Simulation summary

KDP-type ammonium dihydrogen arsenate
functional: r2SCAN shifted to the HSE06 gap
optical absorption edge at 1 μm⁻¹ (direct transitions only): 6.53 eV
calculated energy difference ΔE (absorption onset minus band gap): 0.35 eV
optical absorption edge at 10 μm⁻¹ (direct transitions only): 7.13 eV
589 nm absorption coefficient due to k-conserving transitions: 0.00 per μm
theoretical maximum power conversion efficiency of a 0.5 μm thick solar cell from direct absorption: 0.0 %

C22H30N2O12 [P-1]
functional: r2SCAN+rVV10 shifted to the HSE06 gap
optical absorption edge at 1 μm⁻¹ (direct transitions only): 3.88 eV
calculated energy difference ΔE (absorption onset minus band gap): 0.02 eV
optical absorption edge at 10 μm⁻¹ (direct transitions only): 3.97 eV
589 nm absorption coefficient due to k-conserving transitions: 0.00 per μm
theoretical maximum power conversion efficiency of a 0.5 μm thick solar cell from direct absorption: 0.1 %

KTiHF6 [P1]
functional: r2SCAN shifted to the HSE06 gap
optical absorption edge at 1 μm⁻¹ (direct transitions only): 7.15 eV
calculated energy difference ΔE (absorption onset minus band gap): 0.01 eV
optical absorption edge at 10 μm⁻¹ (direct transitions only): 7.51 eV
589 nm absorption coefficient due to k-conserving transitions: 0.00 per μm
theoretical maximum power conversion efficiency of a 0.5 μm thick solar cell from direct absorption: 0.0 %

C-type aluminum metaphosphate [Cc]
functional: r2SCAN shifted to the HSE06 gap
optical absorption edge at 1 μm⁻¹ (direct transitions only): 8.83 eV
calculated energy difference ΔE (absorption onset minus band gap): 0.84 eV
optical absorption edge at 10 μm⁻¹ (direct transitions only): 9.76 eV
589 nm absorption coefficient due to k-conserving transitions: 0.00 per μm
theoretical maximum power conversion efficiency of a 0.5 μm thick solar cell from direct absorption: 0.0 %

TlMnAlF6 (thallium manganese aluminum fluoride) [Imma]
functional: r2SCAN+U shifted to the HSE06 gap
optical absorption edge at 1 μm⁻¹ (direct transitions only): 4.80 eV
calculated energy difference ΔE (absorption onset minus band gap): 0.13 eV
optical absorption edge at 10 μm⁻¹ (direct transitions only): 7.31 eV
589 nm absorption coefficient due to k-conserving transitions: 0.00 per μm
theoretical maximum power conversion efficiency of a 0.5 μm thick solar cell from direct absorption: 0.0 %

potassium tetrasulfide [I-42d]
functional: r2SCAN+rVV10 shifted to the HSE06 gap
optical absorption edge at 1 μm⁻¹ (direct transitions only): 3.19 eV
calculated energy difference ΔE (absorption onset minus band gap): 0.07 eV
optical absorption edge at 10 μm⁻¹ (direct transitions only): 3.75 eV
589 nm absorption coefficient due to k-conserving transitions: 0.00 per μm
theoretical maximum power conversion efficiency of a 0.5 μm thick solar cell from direct absorption: 2.8 %

K2PdS8O26 [P-1]
functional: r2SCAN shifted to the HSE06 gap
optical absorption edge at 1 μm⁻¹ (direct transitions only): 5.05 eV
calculated energy difference ΔE (absorption onset minus band gap): 1.24 eV
optical absorption edge at 10 μm⁻¹ (direct transitions only): 5.08 eV
589 nm absorption coefficient due to k-conserving transitions: 0.00 per μm
theoretical maximum power conversion efficiency of a 0.5 μm thick solar cell from direct absorption: 0.0 %

NaMgVCl6 (sodium magnesium vanadium chloride) [P-31c]
functional: r2SCAN+U shifted to the HSE06 gap
optical absorption edge at 1 μm⁻¹ (direct transitions only): 3.03 eV
calculated energy difference ΔE (absorption onset minus band gap): 0.17 eV
optical absorption edge at 10 μm⁻¹ (direct transitions only): 4.57 eV
589 nm absorption coefficient due to k-conserving transitions: 0.00 per μm
theoretical maximum power conversion efficiency of a 0.5 μm thick solar cell from direct absorption: 2.2 %

Sm2SeO6 [P21/c]
functional: r2SCAN shifted to the HSE06 gap
remark: 4f levels left out
optical absorption edge at 1 μm⁻¹ (direct transitions only): 5.24 eV
calculated energy difference ΔE (absorption onset minus band gap): 0.39 eV
optical absorption edge at 10 μm⁻¹ (direct transitions only): 5.54 eV
589 nm absorption coefficient due to k-conserving transitions: 0.00 per μm
theoretical maximum power conversion efficiency of a 0.5 μm thick solar cell from direct absorption: 0.0 %

Rb2CaV2O7 (rubidium calcium vanadium oxide) [P21/c]
functional: r2SCAN shifted to the HSE06 gap
optical absorption edge at 1 μm⁻¹ (direct transitions only): 5.26 eV
calculated energy difference ΔE (absorption onset minus band gap): 0.11 eV
optical absorption edge at 10 μm⁻¹ (direct transitions only): 5.40 eV
589 nm absorption coefficient due to k-conserving transitions: 0.00 per μm
theoretical maximum power conversion efficiency of a 0.5 μm thick solar cell from direct absorption: 0.0 %

sodium manganese carbonophosphate [P21/m]
functional: r2SCAN+U shifted to the HSE06 gap
optical absorption edge at 1 μm⁻¹ (direct transitions only): 6.24 eV
calculated energy difference ΔE (absorption onset minus band gap): 1.35 eV
optical absorption edge at 10 μm⁻¹ (direct transitions only): 7.46 eV
589 nm absorption coefficient due to k-conserving transitions: 0.00 per μm
theoretical maximum power conversion efficiency of a 0.5 μm thick solar cell from direct absorption: 0.0 %

Rb3KFe2O8 (rubidium potassium iron oxide) [P-3m1]
functional: r2SCAN+U shifted to the HSE06 gap
optical absorption edge at 1 μm⁻¹ (direct transitions only): 3.59 eV
calculated energy difference ΔE (absorption onset minus band gap): 0.00 eV
optical absorption edge at 10 μm⁻¹ (direct transitions only): 3.75 eV
589 nm absorption coefficient due to k-conserving transitions: 0.00 per μm
theoretical maximum power conversion efficiency of a 0.5 μm thick solar cell from direct absorption: 0.9 %